First-principles data

At the r2SCAN+rVV10 level, monoclinic CsKSiTeS2 (C2/m, no. 12) shows an occupied Te 5s band center relative to the valence band maximum of -9.85 eV, a Te 5p PDOS per atom integrated over occupied states of 4.8, an occupied Te 5p band center relative to the valence band maximum of -1.03 eV, a S 3p PDOS per atom integrated over occupied states of 4.9 and an occupied S 3p band center relative to the valence band maximum of -2.61 eV.
At the r2SCAN+rVV10 level, orthorhombic KTl2PbCl5 (Cmc21, no. 36) shows a K 3p PDOS per atom integrated over occupied states of 6.0, an occupied K 3p band center relative to the valence band maximum of -12.13 eV, a Tl 6s PDOS per atom integrated over occupied states of 1.9, an occupied Tl 6s band center relative to the valence band maximum of -3.24 eV, a Tl 6p PDOS per atom integrated over occupied states of 0.7 and a Pb 6s PDOS per atom integrated over occupied states of 2.0.